Formula	Space group	Case	measured	Method	Remark	Result
H₃Li₂Na	P3̄m1	uniaxial [112̄0] strain of +1%	-	HSE	-	computed lowest direct bandgap 4.858 eV
GeSe	-	sheet, -2% uniaxial strain in its plane, at right angles to a shortest lattice vector	-	GGA-PBEsol	-	strain-induced change in total energy 1.552 meV/atom; uniaxial stress (tension positive) -0.577 N/m
Ba₂Cl₆CsRb	P4/mmm	-	-	GGA-PBE	-	volume per atom 45 Å3/atom
macedonite (lead titanium oxide)	-	-	a = 3.896, c = 4.136 Å (tetragonal perovskite type), density 7.9 g/cm³ (single crystal)	GGA-PBEsol	-	unit cell dimension a 3.875 angstrom; c-axis lattice parameter 4.190 angstrom; ρ 7.998 g/cm3; mean nearest-neighbour (NN) spacing 1.999 angstrom; shortest O–neighbor distance in the first coordination shell 1.776 angstrom; longest center-to-vertex distance in the O coordination polyhedron 1.968 angstrom
In6Ga2Se5S3	P3m1	+3% uniaxial strain along [1-100], other dimensions held	-	PBE+D3(BJ)	doubtful: the gap is so narrow that the bands may be inverted	hole eff. mass (directional harmonic avg.) 0.118 m_e
Ag₃Li₂	I4/mmm	+2.4% (001) biaxial strain	-	MACE-MPA-0 (machine-learned potential)	-	volume per atom 17 Å3/atom
In3AlP2As2	Cm	+2% biaxial strain in the (001) plane	-	HSE06@PBE	-	computed bandgap energy 1.1 eV
Mg3ZnO4	P-43m	-1% biaxial strain in the (001) plane	-	PBE+D3(BJ)	-	computed bandgap energy 2.6 eV